Computed values

r2SCAN on HSE06 geometries run on wurtzite AlN (P63mc), vanadium (V, which isn't a vacancy) on Al's site, charge 0, spin 1, about C3v symmetry, nucleus: N with 3 Al at 1.88 Å and 1 V at 2.01 Å, 2.01 Å from the atom with the most spin (remark: in a test radical the isotropic part was over 25% off the all-electron value) finished: isotropic part of the nitrogen-14 hyperfine tensor = -1.75 MHz, axial part b of the ¹⁴N hyperfine interaction (A∥ = a_iso + 2b) = -0.43 MHz
hybrid DFT (HSE06) run on h-BN (P63/mmc), Al on B's site next to a vacancy of N, at the measured lattice, charge 0, spin 1/2, about C2 symmetry, nucleus: N with 3 B at 1.44 to 1.45 Å, 3.78 Å from the atom with the most spin, mean of 2 alike finished: isotropic part of the nitrogen-14 hyperfine tensor = 1.01 MHz, axial part b of the ¹⁴N hyperfine interaction (A∥ = a_iso + 2b) = 0.19 MHz, ¹⁴N nuclear quadrupole coupling constant = 0.14 MHz, quadrupolar asymmetry parameter η_Q = 0.23, N↑ − N↓ in the atom's Voronoi cell = 0.002 electrons, integrated p spin density inside the atomic PAW sphere = 0.001 electrons
r2SCAN on HSE06 geometries run on α-GaN, Fe_{Ga}-Cd_{Ga} associate, charge -1, spin 5/2, about Cs symmetry, nucleus: N with 1 Fe at 1.90 Å, 2 Ga at 1.90 Å and 1 Cd at 2.19 Å, 1.9 Å from the atom with the most spin (remark: in a test radical the isotropic part was over 25% off the all-electron value) finished: isotropic part of the nitrogen-14 hyperfine tensor = 7.70 MHz, axial part b of the ¹⁴N hyperfine interaction (A∥ = a_iso + 2b) = 0.80 MHz
r2SCAN on HSE06 geometries run on β-Si3N4, Bi_{Si} defect, charge -2, spin 1/2, about Cs symmetry, nucleus: N with 3 Si at 1.74 to 1.75 Å, 3.3 Å from the atom with the most spin, mean of 2 alike (remark: in a test radical the isotropic part was over 25% off the all-electron value) finished: isotropic part of the nitrogen-14 hyperfine tensor = 4.58 MHz, axial part b of the ¹⁴N hyperfine interaction (A∥ = a_iso + 2b) = 0.81 MHz